Calculated properties

According to PET-OMat-S (machine-learned potential), SnAl<sub>3</sub> in Cmmm, No. 65 (remark: without LO-TO splitting) has a highest optical phonon frequency at Γ of 241 cm⁻¹.

According to r²SCAN, MnFe<sub>2</sub>Ni<sub>9</sub> in P4/mmm, No. 123 has a DOS near E<sub>F</sub> (about ±0.4 eV) of 0.549 states/eV per atom, a spin polarization ratio near the Fermi energy of -45.31 % and a highest spin moment of any atom of 3.690 μ_B.

At the HSE06@PBE level, K3MoBr6 in Fm-3m shows a highest spin moment of any atom of 2.314 μ_B.

At the RPBE level, Sn2ZrTiO6 in R3m (remark: doubtful: it includes the strain energy of another functional's geometry) shows an E − E(P4/mmm) of -99.92 meV/atom.

At the PET-OMat-S (machine-learned potential) level, PbGeSi<sub>4</sub>N<sub>8</sub> in I-4, No. 82 shows a minimum optical phonon frequency ω<sub>min</sub> at the Γ point (imaginary modes negative) of 121.3 cm⁻¹.

At the PBEsol level, hexagonal zinc(II) sulfide shows a density of 4.203 g/cc, an average nearest-neighbor distance ⟨d<sub>NN</sub>⟩ of 2.320 Å, a lattice parameter a of 3.783 Å, a c-axis lattice parameter of 6.211 Å and a smallest separation between any zinc atom and another atom of 2.320 Å. In the lab, it shows a density of 4.09 g/cm³ (wurtzite 2H, X-ray density) and a = 3.814, c = 6.258 Å (wurtzite, 298 K).

At the rev-vdW-DF2 level, PbSn3O4 in Cm shows a cell volume per atom of 18.2 Å³/atom.

According to WC, Fe<sub>2</sub>Cu<sub>2</sub>InAl in P-6m2, No. 187 has a calculated VBM–CBM gap of 0.00 eV.